Simulation summary

Fe3 La2 Si6 Y1 (C2/m, monoclinic), +3.38% shear strain between [100] and [010] by r2SCAN+SOC => density of states N(E) averaged over approximately E_F ± 0.4 eV 0.700 states/eV per atom, E(ε) − E(0) 4.032 meV/atom, shear stress σ_s 2.223 GPa
Ba1 Ga1 Pt1 (P6₃/mmc, hexagonal), on the lattice of SrPtGa by GGA-PBEsol => phonon-limited basal-plane resistivity at 300 K 24.85 uOhm cm, phonon-limited resistivity along the c axis at 300 K 35.03 uOhm cm, EPC constant λ 0.560, electronic mean free path ℓ at 300 K 5.436 nm